DFT results

crystal & symmetry & theory & highest long-lived on-site d-electron moment in the paramagnetic (PM) phase [Bohr magnetons] & largest instantaneous d-shell moment m$_{inst}$ [Bohr magnetons] \\
\hline
MoSnS$_4$ & I-4 & PBEsol+DMFT & 0.079 & 1.740 \\